Compound	Space group	Case	Theory	Remark	Result
ScSi$_{4}$B$_{18}$C	C2/m, #12	-	r2SCAN + spin-orbit coupling	The undoped crystal's own electrons and holes change the coefficient by 10 μV/K or more up to 10¹⁸ per cm³ at 900 K, and the second set's often at heavier doping and lower temperature too. Those values hang on the gap, and on giving electrons and holes the same relaxation time. r2SCAN usually makes a gap too narrow	S (undoped, 600 K) 180 μV K⁻¹; S (undoped, 900 K) 142 μV K⁻¹
FeZrTe	F-43m	electrons	HSE06 + spin-orbit coupling	-	S at carrier concentration 1e+18 cm⁻³ and T = 900 K -831 μV K⁻¹; S at carrier concentration 1e+19 cm⁻³ and T = 900 K -633 μV K⁻¹; S at carrier concentration 1e+20 cm⁻³ and T = 900 K -436 μV K⁻¹; S at carrier concentration 1e+21 cm⁻³ and T = 900 K -246 μV K⁻¹
fluorite CaF$_{2}$	-	hole carriers	r2SCAN + spin-orbit coupling	-	S at carrier concentration 1e+18 cm⁻³ and T = 900 K 920 μV K⁻¹; S at carrier concentration 1e+19 cm⁻³ and T = 900 K 722 μV K⁻¹; S at carrier concentration 1e+20 cm⁻³ and T = 900 K 524 μV K⁻¹; S at carrier concentration 1e+21 cm⁻³ and T = 900 K 330 μV K⁻¹
Cs$_{2}$MnSnTe$_{4}$	Fddd, #70	-	r2SCAN+rVV10 and PBEsol+U	-	frequency of the most intense IR-active phonon 162 cm⁻¹; maximum IR mode intensity 369 km/mol; ΣI_IR 681 km/mol; highest LO frequency of the IR-active modes 209 cm⁻¹